Computed values

crystal	symmetry	case	method	result
VTaSiC3	P3m1, trigonal	-	r²SCAN	volume per atom 12 A^3/atom
SnGeSeTe	R-3m	R-3m order with 38% unlike pairs	SOGGA	electronic density of states near the Fermi level (within about 0.4 eV) 0.102 states/eV per atom